{"formula": "(1-11)-oriented NbSb3O7 surface", "sg": "P-1", "xc": "r2SCAN+rVV10", "specific surface energy [J m⁻²]": 0.52}